Computed values

Q: What does HSE give for YV2Sn2 in No. 139 (constrained to the YV2Ge2 lattice)?
A: The density of states within about 0.2 eV of the Fermi level is 0.308 states/eV per atom.

Task: estimate the HISS result for CaScTaAu2 in No. 119.
Answer: density of states within about 0.2 eV of the Fermi level 0.829 states/eV per atom